Calculations on ordered MoS0.5SeTe0.5 (P21/m) with PBE+D3(BJ) yield a volume of 21 Å³ per atom.

With DFT (PBE), we obtain for the ordered Sc0.5In0.5N (110) surface (P4/mmm) (4.6-Å-thick slab) an ionization potential of 3.8 eV.

Calculations on the B3 AlP (110) surface (5.8-Å-thick slab) with DFT (PBE) yield an electron affinity of 5.1 eV.

With r2SCAN meta-GGA, we obtain for a (111) film of Co (about 10 Å thick) (remark: doubtful: a missing or small moment may come from starting with too little spin, or none) a density of states within about 0.2 eV of the Fermi level of 2.244 states/eV per atom.